Calculated properties

HSE06 on r²SCAN geometries gives a Zn atom (bonded to 3 O and 1 H; to 4 O without the defect; 1.92 Å from the defect) at an O vacancy holding one H (charge +1; as H on metal; the missing O was bonded to 2 Ga and 1 Zn; nearest metals Ga at 1.8 Å, Zn at 2.2 Å, Ga at 2.9 Å, Zn at 3.1 Å and Zn at 3.2 Å) in amorphous In-Ga-Zn-O (In:Ga:Zn = 1:1:2) (remark: such values missed their lab check; a learned potential made the glass; includes a lasting rearrangement of the glass; the sign means little, as η is near 1) a quadrupole coupling C_Q of ⁶⁷Zn of 27.9 MHz.